Computed values

P4/mbm Hf3Ge2(110) on Cm ScAl3N4(010) [wurtzite (11-20)] by r2SCAN+rVV10 with HSE06 band edges (remark: this method failed a lab check: a barrier's change between two metals on one substrate) -> electron barrier 1.99 eV, hole barrier 3.05 eV
Fm-3m Pd(111) on Pmn21 Cu2HgSiS4(010) by r2SCAN+rVV10 with HSE06 band edges (remark: this method failed a lab check: a barrier's change between two metals on one substrate) -> electron barrier 0.703 eV, hole barrier 0.937 eV
bct In(001)/triclinic HfZrO4(001) [baddeleyite (001)] interface by r2SCAN+rVV10 with HSE06 band edges (remark: this method failed a lab check: a barrier's change between two metals on one substrate) -> electron barrier 1.20 eV, hole barrier 4.17 eV
Cu(111) on top of YPO4(100) (zircon type) by r2SCAN+rVV10 with HSE06 band edges -> electron barrier 3.61 eV